First-principles data

Task: estimate the r2SCAN result for chalcopyrite silver selenogallate.
Answer: enthalpy of formation -0.54 eV atom⁻¹
Measurements on it find a formation enthalpy of -0.6203 eV/atom (298 K, EMF).

Task: estimate the LDA result for Sn4Te3Se (space group C2) (remark: doubtful: it includes the strain energy of another functional's geometry).
Answer: enthalpy of formation -0.15 eV atom⁻¹

Task: estimate the r2SCAN result for monoclinic GdSrO4 (space group Cm).
Answer: enthalpy of formation -2.51 eV atom⁻¹

Q: What does MS0 give for orthorhombic KRbCl2F2 (space group Cmcm)?
A: The enthalpy of formation is -1.89 eV atom⁻¹.

Task: estimate the PBEsol result for tetragonal AlGa2Ni3 (space group P4/mmm).
Answer: enthalpy of formation -0.50 eV atom⁻¹

Q: What does PBEsol give for cubic MgNa2Ba (space group Fm-3m)?
A: The enthalpy of formation is 0.07 eV atom⁻¹.

Task: estimate the PET-OMat-S (machine-learned potential) result for orthorhombic Al3BP3As (space group Pmm2).
Answer: enthalpy of formation -0.38 eV atom⁻¹

Task: estimate the PBEsol+D3(BJ) result for orthorhombic K2Rb2SeS (space group Pmn21) (remark: doubtful: it includes the strain energy of another functional's geometry).
Answer: enthalpy of formation -1.16 eV atom⁻¹

Task: estimate the HSE06 result for YRu2GeAs (space group I4mm).
Answer: enthalpy of formation -0.92 eV atom⁻¹

Task: estimate the r2SCAN+D4 result for cubic LiCsSeO4 (space group F-43m).
Answer: enthalpy of formation -1.58 eV atom⁻¹

Task: estimate the r2SCAN result for Ba4MgCd (space group P4/mmm).
Answer: enthalpy of formation -0.15 eV atom⁻¹

Q: What does PBEsol give for BaIr2B2 (space group Fddd)?
A: The enthalpy of formation is -0.51 eV atom⁻¹.

Q: What does r2SCAN give for tetragonal GaAlBa6O10 (space group I-42m)?
A: The enthalpy of formation is -2.67 eV atom⁻¹.

Task: estimate the PBEsol result for rhombohedral BeCs4As2 (space group R-3m).
Answer: enthalpy of formation -0.41 eV atom⁻¹

Q: What does vdW-DF2 give for Si4As7N (space group R3)?
A: The enthalpy of formation is 0.33 eV atom⁻¹.

Q: What does r2SCAN give for tetragonal V2WTiGe2 (space group P4mm)?
A: The enthalpy of formation is -0.35 eV atom⁻¹.

Task: estimate the rev-vdW-DF2 result for hexagonal Zr2GeN (space group P63/mmc).
Answer: enthalpy of formation -1.31 eV atom⁻¹

Q: What does HSE06 give for tetragonal AgTi4 (space group I4/mmm)?
A: The enthalpy of formation is 0.03 eV atom⁻¹.

Task: estimate the HSE06 result for Mg2CdHgTe4 (space group P3m1).
Answer: enthalpy of formation -0.74 eV atom⁻¹

Task: estimate the mBEEF result for rhombohedral NaYS2 (sodium yttrium sulfide) (space group R-3m).
Answer: enthalpy of formation -2.13 eV atom⁻¹

Task: estimate the PET-OMat-S (machine-learned potential) result for tetragonal Mo2W (space group P4/mmm).
Answer: enthalpy of formation -0.01 eV atom⁻¹

Q: What does r2SCAN+D3(BJ)-ATM give for orthorhombic AgCu3Nb6 (space group Amm2)?
A: The enthalpy of formation is 0.08 eV atom⁻¹.

Task: estimate the PET-OMat-S (machine-learned potential) result for trigonal Ga2BP3 (space group P3m1).
Answer: enthalpy of formation -0.20 eV atom⁻¹

Task: estimate the HSE06 result for orthorhombic Li2KSb (space group Pmmn).
Answer: enthalpy of formation -0.65 eV atom⁻¹

Task: estimate the r2SCAN result for orthorhombic Ti2Sc2SiGe (space group Imma).
Answer: enthalpy of formation -0.78 eV atom⁻¹

Task: estimate the MACE-MPA-0+D3(BJ) (machine-learned potential) result for monoclinic Zn3Mg2Se3S2 (space group Cm).
Answer: enthalpy of formation -0.98 eV atom⁻¹

Task: estimate the MACE-MPA-0 (machine-learned potential) result for tetragonal NiRu2Nb (space group P4/mmm).
Answer: enthalpy of formation -0.18 eV atom⁻¹

Task: estimate the optB86b-vdW result for rhombohedral Al7NP3As3 (space group R3m) (remark: doubtful: it includes the strain energy of another functional's geometry).
Answer: enthalpy of formation -0.54 eV atom⁻¹

Task: estimate the MACE-MPA-0 (machine-learned potential) result for tetragonal Fe3Mn5N2 (space group I4/mmm).
Answer: enthalpy of formation -0.15 eV atom⁻¹

Q: What does WC give for trigonal Ta3Hf2N4 (space group P-3m1) (remark: doubtful: it includes the strain energy of another functional's geometry)?
A: The enthalpy of formation is -1.41 eV atom⁻¹.

Task: estimate the PBEsol result for orthorhombic NbTaHfC3 (space group Imm2).
Answer: enthalpy of formation -0.79 eV atom⁻¹

Task: estimate the r2SCAN+SOC result for Zr2TiRh9 (space group P-3m1).
Answer: enthalpy of formation -0.71 eV atom⁻¹